First-principles data

a-InGaZnO₄ (low density, 4.75 g/cc), Zn atom (bonded to 3 O at 1.84 to 2.00 Å), defect-free, melt-quenched sample 8 by r2SCAN meta-GGA (remark: such values missed their lab check; a learned potential made the glass) → C_Q(⁶⁷Zn) 50.3 MHz, electric-field-gradient (EFG) asymmetry η 0.67